Simulation summary

Calculations on an O atom (bonded to 2 Ga and 1 Zn; 3.65 Å from the defect) at an O vacancy holding two H (charge +2; as one H on metal and a hydroxyl; the missing O was bonded to 1 Ga and 2 Zn; nearest metals Ga at 1.8 Å, Zn at 2.5 Å, Zn at 2.8 Å, In at 3.1 Å and Ga at 3.7 Å) in a-InGaZnO4 (low density, 4.75 g/cc) with r²SCAN (remark: not checked against measurements; a learned potential made the glass; without the cell's charged background, about 0.2 eV higher per unit of positive charge; with the core hole its sign may differ) yield an initial-state O 1s binding-energy shift (relative to its element's mean in the defect-free film) of -0.28 eV and an initial-state O 1s binding-energy shift (relative to the same atom without the defect) of 0.01 eV.